Simulation summary

HSE03 run on Nb₂TaTiSi₂ (No. 71) finished: calculated band gap = 0.00 eV
HSE03 run on NbZn₂ (No. 139) finished: calculated band gap = 0.00 eV